crystal; space group; case; functional; remark; result
RuAl intermetallic; Pm-3m, #221; randomly distributed substitutional Al on Ru sites, 11.8 per 100 lattice sites, or 24% of the Ru sites; PBEsol; -; "shortest Ru–Ru distance 2.92 Å; d_min(Ru–Al) 2.42 Å; shortest Al–Al distance 2.55 Å"
reaction Rh(acac)(CO)2(g) + 3 N2H4(g) → Rh(s) + 4 CO(g) + 7/2 H2(g) + 3 N2(g) + 3 CH4(g); -; acac: acetylacetonate; ωB97M(2) with measured sublimation enthalpies; the same calculation in ωB97M-V missed its lab check; ΔH_rxn(298 K) -2.91 eV
amorphous Ga-Zn mixed oxide with a molar Ga-to-Zn ratio of 2:1; -; "O atom (neighbours Ga at 1.81 Å (which has 4 O), Ga at 1.86 Å (3 O), Zn at 1.98 Å (5 O); 2.92 Å from the defect) at an O vacancy (charge +1; the missing O was bonded to 2 Ga and 2 Zn; nearest metals Ga at 1.8 Å, Zn at 2.1 Å, Ga at 2.4 Å, Zn at 2.5 Å and Ga at 3.4 Å)"; LAK on r2SCAN geometries; "a learned potential made the glass; this form is never the stable one in HSE06"; "atomic s spin population ρs in the PAW sphere 0.006 electrons; p-orbital spin population in the atom's PAW sphere 0.052 electrons"
HBr adsorbed on a free sheet of graphene; -; coverage 0.77 per nm², intact; r2SCAN+rVV10; -; "deformation energy of the surface 0.00 eV; distortion energy of the adsorbate, E_dist,ads 0.00 eV; E_int between the deformed adsorbate and surface -0.17 eV; E_ads,nl (nonlocal dispersion part of the adsorption energy) -0.10 eV; ΔE_ZPE on adsorption 0.02 eV; highest harmonic wavenumber of the adsorbate 2558 cm⁻¹"
atomic bromine adsorbed on the Si-terminated (210) surface of TiSi (b < c < a setting); -; -; rev-vdW-DF2; -; "zero-point energy change on adsorption (ΔZPE) 0.02 eV; net QTAIM charge on the adsorbate -0.53 e; ΔWF on adsorption, 0.97 nm² per adsorbate 0.46 eV; highest harmonic vibrational frequency of the adsorbate 178 cm⁻¹"
Al3Sc intermetallic; Pm-3m, #221; coherent (111) twin boundary, under 2% compressive biaxial strain in the plane; LDA on r2SCAN geometries; not checked against measurements; fault energy per unit area 121 mJ/m²
EtOH adsorbed on amorphous SiO2 with 4.1 F per nm²; -; coverage 0.69 per nm², intact; rev-vdW-DF2//r2SCAN+rVV10; "not checked against measurements; one small patch, and a learned potential made the glass; the surface is metastable, as it has a lower form"; adsorption energy, negative when adsorption is favourable -0.45 eV
pseudomorphic V on bare WC(0001), ending in W; -; -; rev-vdW-DF2; the same calculation in r2SCAN+rVV10 missed its lab check on wetting; "wetting energy per atom for monolayer 1 (relative to unstrained bulk metal, negative if wetting is favorable) 0.38 eV; energy change per atom on transferring metal from its unstrained bulk to monolayer 2 -0.27 eV; energy change per atom on transferring metal from its unstrained bulk to monolayer 3 0.22 eV; γ(1 ML/substrate) − γ(bare substrate), with μ_metal = E_bulk 0.84 J/m2"
gaseous BOCl2⁺; -; singlet, rearranged, cation of: dichlorooxoboron; ωB97X-D3(BJ); -; "harmonic wave number ν̃ of vibration 1 of 6 in order of increasing energy 80 cm⁻¹; harmonic wave number ν̃ of vibration 2 of 6 in order of increasing energy 377 cm⁻¹; harmonic wave number ν̃ of vibration 3 of 6 in order of increasing energy 408 cm⁻¹; harmonic wave number ν̃ of vibration 4 of 6 in order of increasing energy 548 cm⁻¹; harmonic wave number ν̃ of vibration 5 of 6 in order of increasing energy 912 cm⁻¹; harmonic wave number ν̃ of vibration 6 of 6 in order of increasing energy 1835 cm⁻¹"
gas-phase dissociation Bi(vinyl)⁺ → Bi + C2H3⁺; -; -; ωB97M-V//ωB97X-D3(BJ); not checked against measurements; energy of dissociation at 0 K 3.21 eV
single gas-phase pair of neutral Ni and Xe atoms; -; lowest electronic state found, relative to the separate atoms; scalar-relativistic LDA; not checked against measurements; "E_int at R = 1.3 Å 36.50 eV; E_int at R = 1.4 Å 22.55 eV; E_int at R = 1.5 Å 13.58 eV; E_int at R = 1.6 Å 7.801 eV; E_int at R = 1.8 Å 1.836 eV; E_int at R = 2 Å -0.291 eV"
H⁻ production by DEA to gas-phase AlH3(NH3) with AlH2(NH3) as the neutral fragment; -; -; r2SCAN-D4//ωB97X-D3(BJ); not checked against measurements; Eth (thermochemical, 0 K) 2.88 eV
polar orthorhombic (space group No. 29) HfO2 co-substituted with La (6.25% of cation sites) and Ce (3.12% of cation sites) plus compensating O-site vacancies (1.56% of O sites); -; stress-free, one quasi-random Hf29La2CeO63 cell; PBEsol; not checked against measurements; average high-frequency dielectric constant ε∞ 5.20
SrAg2Ge2; I4/mmm; r2SCAN structure; HSE06; -; "G/A (ballistic) across (001) 0.534 ×10¹⁵ S/m²; G/A (ballistic) across (100) 0.423 ×10¹⁵ S/m²; G/A (ballistic) across (110) 0.429 ×10¹⁵ S/m²; G/A (ballistic) across (101) 0.443 ×10¹⁵ S/m²; G/A (ballistic) across (111) 0.434 ×10¹⁵ S/m²"
reaction WCl4Br⁺(g) → WCl4(g) + Br⁺(g); -; -; ωB97M-V//ωB97X-D3(BJ); not checked against measurements; energy of dissociation at 0 K 4.89 eV
aqueous oxidation of the Si-Si bond of SiH2-SiH2 in the ring SiH2(SiH2)3 (a cluster model of amorphous silicon) by H2O2; -; 3 further explicit waters, etchant at 1 mol/L, one-step oxidation; ωB97M-V/C-PCM//B3LYP-D4; "this method missed its lab check; the change with temperature is unreliable"; log10(k_Eyring/s⁻¹) per bond at 80 °C with 1 mol/L etchant -7.1
CO* → C* + O* on Ni/Si-terminated NiSi(111); -; -; optB88-vdW//rev-vdW-DF2; the same calculation in rev-vdW-DF2 missed its lab check; "Ea from the adsorbed reactant 0.95 eV; TS energy vs. gas-phase reactant -0.04 eV"
substitutional W–Se vacancy complex, with W at the Mo site, in freestanding monolayer 2H-MoSe2; -; -; r2SCAN+rVV10; not checked against measurements; formation energy when neutral (from bcc W, bcc Mo and solid Se) 3.27 eV
reactant complex of the gas-phase ligand exchange Ni(acac)2 + BH3 → NiH(acac) + BH2OC(CH3)(CHC(CH3)(O)); -; "triplet; acac: acetylacetonate"; ωB97X-D3(BJ); a ground state's spin is unsure; ΔS with respect to the free reactants at 298 K and 1 bar -160.9 J/(mol K)
bare TiN(100); -; "tricarbonyl(trimethylenemethane)ruthenium adsorbed on a full inhibitor layer of ethanethiol (bound by EtSH → C2H5S* + ½ H2; 5.0 per nm²), 1.78 nm² cell, gas at 10 Pa"; transition-state theory on rev-vdW-DF2//r2SCAN+rVV10; "not checked against measurements; its electronic state is in doubt; with estimated vibrations"; log₁₀ of the equilibrium fractional surface coverage of the undissociated molecule at 250 °C, reactions excluded -11.0
gaseous AlHF; -; name: fluorohydridoaluminium; B2GP-PLYP-D3(BJ)//ωB97X-D3(BJ); not checked against measurements; "vertical ionisation energy (VIE) 8.53 eV; vertical first electron affinity 0.92 eV; EA_ad 1.19 eV; anion vertical electron detachment energy (VEDE) 1.44 eV"
polar orthorhombic (Pca21) Hf0.5Zr0.5O2 with La on 12.5% of the cation sites, Si on 6.25% of the cation sites and compensating vacancies on 3.12% of the O sites; -; stress-free, one quasi-random Hf13Zr13La4Si2O62 cell; LDA; -; "mean strain-clamped static permittivity, electronic plus ionic 28.8; static relative permittivity εr along the long axis a at constant strain 26.7; constant-strain static dielectric constant, b-axis component 26.7; εc at fixed strain (static, polar axis) 32.8"
pristine (001) facet of monoclinic-phase WO3; -; ordered monolayer of the amine C6H7N (R-NH2 → RNH2*, R = phenyl), 1.84 molecules per nm², 1 per cell; rev-vdW-DF2; not checked against measurements; "average reaction energy per adsorbate (uncoated surface and gas as reference, negative = favourable) -1.51 eV; reaction energy per unit area relative to the uncoated surface and gas-phase molecules (negative = favorable) -2.8 eV/nm²"
monoclinic HfO2; -; V_O-La_Hf complex, on the O site with 3 Hf neighbours at a mean 2.08 Å, net spin 1 μB at charge 0 and 0 μB at charge -1; DD-r2SCAN; -; "(0/1-) CTL above the VBM 5.12 eV; (0/1-) CTL below the CBM 1.46 eV"
Cu; Fm-3m, #225; free-standing (100) slab, 1.07 nm thick,, 6 atomic layers, with 7.8 O atoms/nm² adsorbed in an ordered layer on the top face; r2SCAN; -; N(EF) per atom of the conductor 0.300 states/(eV atom)
4H-SiC; -; Sb_C, 4H polytype, hexagonal (h) C site, neutral, 1 unpaired electron; r2SCAN; -; "d(Sb–Si) for the 2 closest Si atoms 2.31 Å; Sb–Si bond-stretching force constant (2 nearest Si neighbours) 17.5 eV/Å²; d(Sb–Si) for the 3rd nearest Si atom 2.33 Å; spring constant for stretching between antimony and the 3rd closest silicon atom 16.5 eV/Å²; Sb–Si distance (4th nearest Si atom) 2.35 Å; spring constant along the line from antimony to the 4th closest silicon atom 14.1 eV/Å²"
hydrogenated amorphous silicon carbide (SiC:H) with 42% H (modelled as Si40C44H60); -; reaction Si-C + NH3 → Si-NH2 + H-C of one molecule with one Si-C bond, at one 1.9 Å bond picked as typical, with the attacked Si bonded to 4 C, and the leaving C to 2 H and 2 Si at angles of 106°, 108° and 109° to the bond; transition-state theory on r2SCAN+rVV10; "not checked against measurements; the glass is a bond-switching model; may be several orders of magnitude too high; no tunnelling or back reaction"; "log₁₀ k (k in s⁻¹, from the reactant complex, 25 °C) -48.3; log10 of the number of reactions per bond per second at 25 °C when equilibrated with the gas at 1 bar -56.6"
Be-doped GaN (P63mc, 1.39% of Ga sites substituted, 6.1×10²⁰ cm⁻³); -; periodic array of neutral dopants, at the undoped r2SCAN lattice; r2SCAN; not checked against measurements; (E_VBM − EF)_SOC − (E_VBM − EF)_noSOC for the rigid-band pristine host with the same number of holes 0.002 eV
clean Si(100)-p(2×2) surface with asymmetric dimers; -; C atom (bonded to 3 H and C) of intact adsorbed HNEtMe, coverage 0.85 per nm²; r2SCAN ΔSCF on r2SCAN+rVV10 geometries; not checked against measurements; "core-level C 1s binding-energy shift (relative to C bonded to 3 H and C in gaseous HNEtMe) 0.04 eV; initial-state part of the C 1s shift (relative to C bonded to 3 H and C in gaseous HNEtMe) 1.68 eV; final-state (screening) part of the C 1s shift (relative to C bonded to 3 H and C in gaseous HNEtMe) -1.64 eV"
interstitial F in amorphous Ga-Zn oxide (Ga:Zn = 5:1); -; at a site where it rests at charge -1 as a fluoride ion, with F bonded to Ga at 1.87 Å, Fermi level at the conduction band minimum, against ½F2; HSE06 (relaxed in HSE06); "a learned potential made the glass; not checked against measurements; one site in one model"; ΔEf (charge -1) -3.58 eV
a free-standing (100) film of 6 cation layers cut from rutile (P42/mnm) TiO2; -; bare; HSE06 on r2SCAN+rVV10 geometries; "not checked against measurements; these methods wrongly put other TiO2 phases below rutile"; energy above the bulk P42/mnm rutile phase 215.0 meV per cation
(110) face of bare tantalum; -; ordered monolayer of the thiol C8H18S (R-SH → RS* + ½ H2, R = octyl); r2SCAN+rVV10 on rev-vdW-DF2 geometries; this kind of calculation missed its lab check; coverage Γ of lowest E per molecule (tested at 3.72, 4.35 and 5.21) 3.72 molecules/nm²